First-principles data

r2SCAN+rVV10 run on Hf3SnSe7Te in P3m1 finished: atomic volume = 26.3 Å3/atom
PET-MAD-S 1.6+D3(BJ) (machine-learned potential) run on arsenic trichloride in R-3, at 4 GPa finished: atomic volume = 23.0 Å3/atom
EAM (force field) run on Mg-Fe-Pd compound MgFe2Pd9 in P4/mmm finished: atomic volume = 14.7 Å3/atom
rev-vdW-DF2 run on LiYBr4 (lithium yttrium bromide) in P2/m, +2% strain applied along the [010] axis finished: atomic volume = 29.6 Å3/atom
DFT-HSE06 run on MnPtRh2 in P4/mmm, at 2.5 GPa finished: atomic volume = 14.1 Å3/atom
DFT-PBEsol run on La-Co-Al compound LaCoAl6 in P4/mmm finished: atomic volume = 18.2 Å3/atom
DFT-HSE06 run on Pb3SnSe4 (lead tin selenide) in C2/m, at 3 GPa finished: atomic volume = 27.4 Å3/atom
HSEsol run on Y-Ni-Zn-Ga compound Y4Ni2ZnGa in R-3m finished: atomic volume = 20.4 Å3/atom
MACE-MPA-0 (machine-learned potential) run on CoNi2Se4 (cobalt nickel selenide) in C2/m, biaxial ε_∥ = +0.5%, (010) plane finished: atomic volume = 16.7 Å3/atom
DFT-PBEsol run on Au-Pb compound Au7Pb in Fm-3m finished: atomic volume = 18.1 Å3/atom
BEEF-vdW run on B1 N5 Sc3 Y1 in Imm2 finished: atomic volume = 11.9 Å3/atom
DFT-PBEsol run on Hf2Ag5 in I4/mmm finished: atomic volume = 18.1 Å3/atom